Computed values

* rhombohedral Sc-Ni-Bi compound Sc$_{12}$Ni$_6$Bi [R$\bar{3}$, No. 148]: r2SCAN density 4.92 g/cm³, energy above competing phases 7 meV/atom, cohesive energy 4.55 eV/atom, states at Fermi level 0.81 per eV per atom
* hexagonal Al(IO$_3$)$_3$ (aluminium iodate) [P6$_3$, No. 173]: r2SCAN density 4.95 g/cm³, energy above competing phases -48 meV/atom, cohesive energy 3.40 eV/atom
* orthorhombic TiGeSi [Cmcm, No. 63]: r2SCAN density 5.42 g/cm³, energy above competing phases 83 meV/atom, cohesive energy 4.86 eV/atom, states at Fermi level 0.28 per eV per atom
* orthorhombic La-Cu-Ag compound LaCu$_6$Ag$_6$ [Immm, No. 71]: PBEsol density 9.61 g/cm³, states at Fermi level 0.38 per eV per atom